{"compound": "Ag2V3PoS6", "space_group": "P-62m", "method": "r²SCAN", "n-type DOS effective mass [m0]": 2.6, "conduction band effective density of states N_c at 300 K [per cm³]": 1e+20, "energy offset of the next same-spin conduction band [eV]": 0.36, "hole mass [m0]": 1.1, "m*_DOS,h [m0]": 2.1, "valence-band effective DOS at 300 K [per cm³]": 7.6e+19}
{"compound": "Na4LiBiO5", "space_group": "C2/m", "method": "r²SCAN", "n-type DOS effective mass [m0]": 0.45, "conduction band effective density of states N_c at 300 K [per cm³]": 7.5e+18, "energy separation to the next conduction band [eV]": 3.07, "hole mass [m0]": 2.1, "m*_DOS,h [m0]": 7.4, "valence-band effective DOS at 300 K [per cm³]": 5.1e+20}
{"compound": "LiSr2ReN4", "space_group": "P2_1/m", "method": "r²SCAN", "n-type DOS effective mass [m0]": 0.95, "conduction band effective density of states N_c at 300 K [per cm³]": 2.3e+19, "energy separation to the next conduction band [eV]": 0.99, "hole mass [m0]": 2.1, "m*_DOS,h [m0]": 4.7, "valence-band effective DOS at 300 K [per cm³]": 2.5e+20}
{"compound": "Fr2KScF6", "space_group": "Fm-3m", "method": "r²SCAN", "n-type DOS effective mass [m0]": 0.42, "conduction band effective density of states N_c at 300 K [per cm³]": 6.7e+18, "energy separation to the next conduction band [eV]": 0.25, "hole mass [m0]": 17, "m*_DOS,h [m0]": 41, "valence-band effective DOS at 300 K [per cm³]": 6.5e+21}
{"compound": "YFe2CmO6", "space_group": "Pmc2_1", "method": "r2SCAN+U", "n-type DOS effective mass [m0]": 4.8, "conduction band effective density of states N_c at 300 K [per cm³]": 2.7e+20, "energy offset of the next same-spin conduction band [eV]": 0.02, "hole mass [m0]": 5.4, "m*_DOS,h [m0]": 6.3, "valence-band effective DOS at 300 K [per cm³]": 4e+20}
{"compound": "Yb(OH)2Cl", "space_group": "P2_1/m", "method": "r2SCAN+rVV10", "n-type DOS effective mass [m0]": 30, "conduction band effective density of states N_c at 300 K [per cm³]": 4.1e+21, "energy offset of the next same-spin conduction band [eV]": 4.71, "hole mass [m0]": 2.1, "in-plane hole effective mass m*_h,∥ [m0]": 1.7, "m*_DOS,h [m0]": 3.0}
{"compound": "FeIn2Te4", "space_group": "I-4", "method": "r2SCAN+rVV10", "n-type DOS effective mass [m0]": 1.3, "conduction band effective density of states N_c at 300 K [per cm³]": 3.7e+19, "energy offset of the next same-spin conduction band [eV]": 0.39, "hole mass [m0]": 3.6, "m*_DOS,h [m0]": 4.6, "valence-band effective DOS at 300 K [per cm³]": 2.5e+20}
{"compound": "TiNb2O7", "space_group": "Cm", "method": "r²SCAN", "n-type DOS effective mass [m0]": 1.5, "conduction band effective density of states N_c at 300 K [per cm³]": 4.4e+19, "energy separation to the next conduction band [eV]": 0.19, "hole mass [m0]": 13, "m*_DOS,h [m0]": 10, "valence-band effective DOS at 300 K [per cm³]": 8.4e+20}
{"compound": "CsCuCl6", "space_group": "P-1", "method": "r2SCAN+rVV10", "n-type DOS effective mass [m0]": 11, "conduction band effective density of states N_c at 300 K [per cm³]": 8.8e+20, "energy separation to the next conduction band [eV]": 1.63, "hole mass [m0]": 3.8, "m*_DOS,h [m0]": 8.0, "valence-band effective DOS at 300 K [per cm³]": 5.7e+20}
{"compound": "RbBe2VF8", "space_group": "R-3", "method": "r2SCAN+U", "n-type DOS effective mass [m0]": 33, "conduction band effective density of states N_c at 300 K [per cm³]": 4.8e+21, "energy offset of the next same-spin conduction band [eV]": 2.25, "ΔE from CBM to opposite-spin CBM [eV]": 1.28, "hole mass [m0]": 45, "m*_DOS,h [m0]": 21}
{"compound": "K2SiH2F4", "space_group": "C2/m", "method": "r²SCAN", "n-type DOS effective mass [m0]": 2.4, "conduction band effective density of states N_c at 300 K [per cm³]": 9.6e+19, "energy separation to the next conduction band [eV]": 0.84, "hole mass [m0]": 5.5, "m*_DOS,h [m0]": 7.2, "valence-band effective DOS at 300 K [per cm³]": 4.8e+20}
{"compound": "NaCuHg2F8", "space_group": "Cmmm", "method": "r²SCAN", "n-type DOS effective mass [m0]": 6.8, "conduction band effective density of states N_c at 300 K [per cm³]": 4.4e+20, "energy offset of the next same-spin conduction band [eV]": 0.28, "hole mass [m0]": 6.3, "m*_DOS,h [m0]": 9.7, "valence-band effective DOS at 300 K [per cm³]": 7.6e+20}
{"compound": "Cs6AgCl5", "space_group": "C2/m", "method": "r2SCAN+rVV10", "n-type DOS effective mass [m0]": 1.3, "conduction band effective density of states N_c at 300 K [per cm³]": 3.7e+19, "energy separation to the next conduction band [eV]": 0.20, "hole mass [m0]": 9.5, "m*_DOS,h [m0]": 9.5, "valence-band effective DOS at 300 K [per cm³]": 7.4e+20}
{"compound": "Rb2MnCl4F2", "space_group": "I4/mmm", "method": "r2SCAN+U+rVV10", "n-type DOS effective mass [m0]": 6.8, "conduction band effective density of states N_c at 300 K [per cm³]": 4.4e+20, "energy offset of the next same-spin conduction band [eV]": 0.76, "hole mass [m0]": 1.4, "m*_DOS,h [m0]": 2.9, "valence-band effective DOS at 300 K [per cm³]": 1.2e+20}
{"compound": "C14H10FNO2", "space_group": "P2_1", "method": "r2SCAN+rVV10", "n-type DOS effective mass [m0]": 6.6, "conduction band effective density of states N_c at 300 K [per cm³]": 4.2e+20, "energy separation to the next conduction band [eV]": 0.00, "hole mass [m0]": 3.7, "m*_DOS,h [m0]": 6.5, "valence-band effective DOS at 300 K [per cm³]": 4.1e+20}
{"compound": "Tl5Te2Br", "space_group": "I4/mcm", "method": "r2SCAN+rVV10", "n-type DOS effective mass [m0]": 0.25, "conduction band effective density of states N_c at 300 K [per cm³]": 3.1e+18, "energy separation to the next conduction band [eV]": 0.64, "hole mass [m0]": 0.24, "m*_DOS,h [m0]": 0.23, "valence-band effective DOS at 300 K [per cm³]": 2.7e+18}
{"compound": "Pb6O(BO3)3F", "space_group": "Pbcm", "method": "r²SCAN", "n-type DOS effective mass [m0]": 0.59, "conduction band effective density of states N_c at 300 K [per cm³]": 1.1e+19, "energy separation to the next conduction band [eV]": 0.05, "hole mass [m0]": 3.1, "m*_DOS,h [m0]": 4.2, "valence-band effective DOS at 300 K [per cm³]": 2.2e+20}
{"compound": "Mg2ZnNpO6", "space_group": "R3", "method": "r²SCAN", "n-type DOS effective mass [m0]": 1.9, "conduction band effective density of states N_c at 300 K [per cm³]": 6.4e+19, "energy offset of the next same-spin conduction band [eV]": 0.17, "ΔE from CBM to opposite-spin CBM [eV]": 0.18, "m*_DOS,h [m0]": 31, "valence-band effective DOS at 300 K [per cm³]": 4.4e+21}
{"compound": "BaSrCa2Sb2O", "space_group": "I4mm", "method": "r2SCAN+rVV10", "n-type DOS effective mass [m0]": 0.29, "conduction band effective density of states N_c at 300 K [per cm³]": 4e+18, "energy separation to the next conduction band [eV]": 1.00, "hole mass [m0]": 0.32, "m*_DOS,h [m0]": 1.0, "valence-band effective DOS at 300 K [per cm³]": 2.6e+19}
{"compound": "FrHF2", "space_group": "I4/mcm", "method": "r²SCAN", "n-type DOS effective mass [m0]": 0.43, "conduction band effective density of states N_c at 300 K [per cm³]": 7.1e+18, "energy separation to the next conduction band [eV]": 1.89, "hole mass [m0]": 3.4, "m*_DOS,h [m0]": 3.1, "valence-band effective DOS at 300 K [per cm³]": 1.3e+20}
{"compound": "NaTl2InF6", "space_group": "Fm-3m", "method": "r²SCAN", "n-type DOS effective mass [m0]": 1.3, "conduction band effective density of states N_c at 300 K [per cm³]": 3.6e+19, "energy separation to the next conduction band [eV]": 1.16, "hole mass [m0]": 2.1, "m*_DOS,h [m0]": 16, "valence-band effective DOS at 300 K [per cm³]": 1.7e+21}
{"compound": "C15H22O3", "space_group": "P1", "method": "r2SCAN+rVV10", "n-type DOS effective mass [m0]": 3.6, "conduction band effective density of states N_c at 300 K [per cm³]": 1.7e+20, "energy separation to the next conduction band [eV]": 0.43, "hole mass [m0]": 5.1, "m*_DOS,h [m0]": 4.6, "valence-band effective DOS at 300 K [per cm³]": 2.5e+20}
{"compound": "shimazakiite-4O (Ca2B2O5)", "method": "r²SCAN", "n-type DOS effective mass [m0]": 0.55, "conduction band effective density of states N_c at 300 K [per cm³]": 1e+19, "energy separation to the next conduction band [eV]": 0.14, "hole mass [m0]": 8.6, "m*_DOS,h [m0]": 9.2, "valence-band effective DOS at 300 K [per cm³]": 7e+20}
{"compound": "AgTa(PO4)2", "space_group": "C2/m", "method": "r²SCAN", "n-type DOS effective mass [m0]": 2.0, "conduction band effective density of states N_c at 300 K [per cm³]": 7e+19, "energy separation to the next conduction band [eV]": 0.17, "hole mass [m0]": 10, "m*_DOS,h [m0]": 15, "valence-band effective DOS at 300 K [per cm³]": 1.5e+21}